| compound | case | theory | remark | shift of the onset of the O K-edge absorption (relative to the same atom without the defect) [eV] | shift of the centroid of the O K-edge absorption (relative to the same atom without the defect) [eV] |
|---|---|---|---|---|---|
| amorphous InGaZnO4 | O atom (neighbours Ga at 1.87 Å (which has 4 O), Ga at 1.92 Å (5 O), In at 2.09 Å (5 O); 2.91 Å from the defect) at an O vacancy (charge 0; the missing O was bonded to 2 In and 1 Ga; nearest metals In at 1.4 Å, Ga at 1.7 Å, In at 2.2 Å, Ga at 3.7 Å and Ga at 3.7 Å) | r2SCAN with half a core hole | such values missed their lab check; a learned potential made the glass | -1.43 | -0.21 |